Within harmonic phonons in HSE06 (as a correction to r²SCAN's), ilmenite-type ZnTiO3 (space group R-3) is found to have a per-axis RMS thermal displacement of Ti atoms at 298 K from HSE06 of 0.067 Å and a centroid of the Ti partial vibrational density of states (VDOS) in HSE06 of 326 cm⁻¹.